Computed values

## methylated amorphous SiO2 (a model of SiOCH), with 2.8 Si-CH3 and 1.4 OH per nm², reaction O-H* + BuCCH → O-(BuCCH·H)* (BuCCH = 1-hexyne), 1.45 nm² cell
HSE06-D3(BJ)//r2SCAN+rVV10 results
remark: r2SCAN+rVV10 missed its lab check on barriers; one patch of a glass that a learned potential made; the slab may have a lower form
activation barrier (from the adsorbed state): 2.19 eV
transition-state energy (relative to the separated reactants): 1.32 eV

## H-covered Si(001)-2×1, reaction AsH3(g) + H* → AsH2* + H2(g) (exchange with a surface group; the two bonds swap partners) at a surface Si atom, 2.36 nm² cell
ωB97M-V//r2SCAN+rVV10 results
remark: not checked against measurements
activation barrier (from the adsorbed state): 2.47 eV
transition-state energy (relative to the separated reactants): 2.19 eV
reverse barrier (from the adsorbed products): 2.58 eV
overall barrier (largest rise from any state to a later one, desorption included): 2.47 eV